Calculated properties

[GGA-PBEsol] La2Al3Sn in Pmm2: total EPC strength λ = 0.375, electron mean free path λ (300 K) = 5.761 nm
[r²SCAN] NbWRuC3 in Cm: total EPC strength λ = 0.449, electron mean free path λ (300 K) = 5.524 nm
[r²SCAN] TaMo3 in P2/m: total EPC strength λ = 0.218, electron mean free path λ (300 K) = 21.95 nm
[r²SCAN] CaLaAu2 in Fm-3m: total EPC strength λ = 0.500, electron mean free path λ (300 K) = 5.453 nm
[r²SCAN] NbTaMo4 in Cmmm: total EPC strength λ = 0.203, electron mean free path λ (300 K) = 22.13 nm
[r²SCAN] AlB2-type TiB2: total EPC strength λ = 0.119, electron mean free path λ (300 K) = 37.13 nm
[r²SCAN] Ta2NbMo5 in C2/m: total EPC strength λ = 0.267, electron mean free path λ (300 K) = 16.90 nm
[r²SCAN] Mo5Pt3 in Cmmm: total EPC strength λ = 0.597, electron mean free path λ (300 K) = 4.530 nm
[r²SCAN] WRhNi4 in F-43m: total EPC strength λ = 0.271, electron mean free path λ (300 K) = 3.690 nm
[r²SCAN] B19 VPt in Pmma: total EPC strength λ = 0.726, electron mean free path λ (300 K) = 3.873 nm
[r²SCAN] TaAu in Pmmn: total EPC strength λ = 0.396, electron mean free path λ (300 K) = 7.430 nm
[GGA-PBEsol] MgPd2Al in Fm-3m: total EPC strength λ = 0.319, electron mean free path λ (300 K) = 18.19 nm
[r²SCAN] TaVMoIr in F-43m: total EPC strength λ = 0.719, electron mean free path λ (300 K) = 2.363 nm
[GGA-PBEsol] PtCoO2 delafossite, +2.25% shear strain between [0001] and [11-20]: total EPC strength λ = 0.075, electron mean free path λ (300 K) = 54.23 nm
[GGA-PBEsol] Ca2PdRh in Fm-3m, on the lattice of Ca2PdAu: total EPC strength λ = 0.127, electron mean free path λ (300 K) = 23.40 nm
[r²SCAN] Ru2RhNiAl4 in Pmm2, -1% uniaxial strain along [100]: total EPC strength λ = 0.098, electron mean free path λ (300 K) = 36.56 nm
[GGA-PBEsol] TiAl2 in Pmmn: total EPC strength λ = 0.652, electron mean free path λ (300 K) = 4.971 nm
[r²SCAN] TaW3 in Immm: total EPC strength λ = 0.162, electron mean free path λ (300 K) = 27.79 nm
[r²SCAN] SbRh3 in Pm-3m: total EPC strength λ = 0.192, electron mean free path λ (300 K) = 10.83 nm
[r²SCAN] Heusler MgNi2In in Fm-3m: total EPC strength λ = 0.254, electron mean free path λ (300 K) = 15.50 nm
[r²SCAN] Nb3TiCN2 in Imm2: total EPC strength λ = 0.889, electron mean free path λ (300 K) = 2.446 nm
[GGA-PBEsol] ZrV4W in F-43m, on the lattice of TiV4W: total EPC strength λ = 1.531, electron mean free path λ (300 K) = 1.808 nm
[r²SCAN] VW2C2N in Amm2 (remark: doubtful): total EPC strength λ = 0.095, electron mean free path λ (300 K) = 29.30 nm
[r²SCAN] TiRh in Cmcm, on the lattice of VRh: total EPC strength λ = 0.548, electron mean free path λ (300 K) = 5.307 nm
[r²SCAN] MgAgAl in Cmcm: total EPC strength λ = 0.467, electron mean free path λ (300 K) = 11.10 nm
[GGA-PBEsol] Zn3ScS4 in Cmmm: total EPC strength λ = 0.314, electron mean free path λ (300 K) = 8.005 nm
[r²SCAN] NbRuAl in Cmcm: total EPC strength λ = 0.702, electron mean free path λ (300 K) = 4.452 nm
[GGA-PBEsol] TiNb2 in Fd-3m, on the lattice of TiW2 (remark: doubtful): total EPC strength λ = 1.241, electron mean free path λ (300 K) = 1.223 nm
[r²SCAN] Ta2Mo in C2/m: total EPC strength λ = 0.762, electron mean free path λ (300 K) = 6.552 nm
[r²SCAN] SrCaAuAl in Amm2, on the lattice of SrCaAuZn: total EPC strength λ = 0.497, electron mean free path λ (300 K) = 4.663 nm
[GGA-PBEsol] rock-salt TiN in Fm-3m: total EPC strength λ = 0.672, electron mean free path λ (300 K) = 4.339 nm
[r²SCAN] Heusler AuAgZn2, on the lattice of ScAgZn2: total EPC strength λ = 0.693, electron mean free path λ (300 K) = 8.780 nm